DFT results

r2SCAN meta-GGA gives LiZn7Ag6 (Amm2) a mean Zn–neighbor distance (14 nearest neighbors) of 2.883 Å.